When a neutral I-site vacancy (V_I) (site 1 of 2) in rhombohedral Sc7NiI12 (R-3) (40-site supercell) is calculated with HSE06, the cell spin magnetic moment is 3 Bohr magnetons and the largest atomic spin magnetic moment is 0.766 Bohr magnetons.

When a neutral Sr vacancy in SrAl2As2 (R-3m) (35-atom cell) is calculated with r2SCAN, the average outward displacement of the defect's nearest neighbors is 0.028 Å and the largest displacement of a host atom is 0.080 Å.

We ran r2SCAN on the (1 1 0) cubic GdHg surface (Pm-3m) (7.8 Å thick film) and found that its density of states N(E) averaged over approximately EF ± 0.2 eV is 0.825 states/eV per atom, its near-EF spin polarization is 24.38 % and its largest atomic spin magnetic moment is 7.529 Bohr magnetons.

We ran HISS on a free-standing 2D crystal of monoclinic Hf2TiS5Se (Cm) (thickness of 3 layers) and found that its ionization energy is 6.86 eV.

We ran r2SCAN+D3(BJ) on a P-on-S substitution (P_S) (site 1 of 3) in trigonal HfPt2S3Se3 (P3m1) (1 in every 12 substituted) and found that its lattice constant a is 3.652 Å, its cell length c is 16.10 Å, its average distance from the dopant site to its 3 nearest neighbors is 2.385 Å and its relative change in volume per atom is -1.515 %.

We ran HSE06 on the (10-11) rhombohedral V4Cr surface (R-3m) (6.9 Å thick film) (remark: doubtful: it includes the strain energy of another functional's geometry) and found that its specific surface energy is 2.99 J/m^2.

We ran optB88-vdW on Cd substituting for Sb (site 3 of 3) in La4Ni3Sb8 (Fmm2) (1 in 16) and found that its density of states N(E) averaged over approximately EF ± 0.4 eV is 0.570 states/eV per atom.

When orthorhombic La2ZrScBiSb (Imm2) is calculated with PBEsol, the density of states N(E) averaged over approximately EF ± 0.4 eV is 1.351 states/eV per atom, the Voigt–Reuss–Hill shear modulus is 26.47 GPa, the modulus of elasticity (Hill average) is 70.41 GPa, the enthalpy of mixing ΔH_mix from the I4mm end members La2Sc2BiSb and La2Zr2BiSb is 27.83 meV per atom, the Voigt-Reuss-Hill Poisson ratio ν_VRH is 0.330 and the vL (polycrystal) is 3.764 km s⁻¹.

We ran r2SCAN+D3(BJ) on a P-on-S substitution (P_S) in trigonal In6Se5S (P3m1) (1 in every 4 substituted) and found that its cell spin magnetic moment is 1 Bohr magnetons and its largest atomic spin magnetic moment is 0.290 Bohr magnetons.

We ran r2SCAN+D3(BJ)-ATM on the (0 0 1) triclinic ordered TiTa0.5Nb1.5 surface (P-1) (13.8 Å thick film) and found that its specific surface energy is 2.50 J/m^2.

When the (1 1 0) tetragonal Ti5Ru4Ga surface (P4/mmm) (8.7 Å thick film) is calculated with HSE06, the calculated E_gap is 0.00 eV.

We ran r2SCAN+SOC on a neutral Si-site vacancy (V_Si) in hexagonal SrAuSi (P6_3/mmc) (24-atom supercell, referenced to the pure elements) (remark: doubtful: it includes the strain energy of another functional's geometry) and found that its E_f is 1.15 eV.

We ran HSE06 on a Si-on-Al substitution (Si_Al) (site 2 of 5) in monoclinic In3Al5PAs7 (Cm) (1 in every 15 substituted) (remark: doubtful: it includes the strain energy of another functional's geometry) and found that its ΔE_sub is 2.27 eV.

When Au substituting for Ir (site 3 of 3) in Ca2Ir5B4 (Fmmm) (1 in 15) is calculated with HSE06, the density of states N(E) averaged over approximately EF ± 0.4 eV is 0.122 states/eV per atom.

We ran HSE06 on Cs2AcBiTe4 (P2/m) and found that its enthalpy of formation is -1.19 eV/atom.

We ran HSE06 on Mo substituting for Sr in SrCu2O3 (Cmmm) (1 in 6) and found that its density of states N(E) averaged over approximately EF ± 0.4 eV is 0.071 states/eV per atom, its near-EF spin polarization is -15.62 % and its largest atomic spin magnetic moment is 1.293 Bohr magnetons.

When a neutral Sb-site vacancy (V_Sb) in monoclinic ordered InAs0.6Sb0.4 (C2/m) (30-atom supercell, referenced to the pure elements) is calculated with PBEsol, the E_f is 0.17 eV.

When a neutral O-site vacancy (V_O) (site 6 of 6) in rhombohedral Mg3InAlO6 (R3m) (33-site supercell) is calculated with TASK, the calculated maximum gap around the Fermi energy is 2.714 eV and the calculated gap between the highest occupied and lowest unoccupied levels is 2.714 eV.

When MnZnF4 (P21/c) is calculated with HSE06 (remark: not the ground state), the V/N is 12.6 Å3/atom.

When tetragonal Zr4AuGa (P4/mcc) is calculated with PBEsol, the density of states N(E) averaged over approximately EF ± 0.4 eV is 1.168 states/eV per atom.

When Ti3VAl2C2 (P-3m1) is calculated with LDA, the density of states N(E) averaged over approximately EF ± 0.4 eV is 0.463 states/eV per atom.

When the (010) surface of CdZn4S5 (Imm2) (9.6 Å film) is calculated with r2SCAN+D4, the electron affinity (EA) is 3.58 eV.

When monoclinic Ru4IrRh3Co6 (Pm) is calculated with PBEsol, the calculated density is 12.02 g cm⁻³, the average nearest-neighbor distance is 2.535 Å, the lattice constant a is 4.539 Å, the unit-cell edge length b is 2.621 Å, the cell length c is 14.70 Å and the conventional unit-cell parameter β is 95.92 °.

When a neutral In-on-Sb antisite (site 1 of 6) in In3Ga4AsSb6 (Cm) (42-atom cell, from the pure elements) is calculated with PBEsol (remark: doubtful), the E_f is 1.29 eV.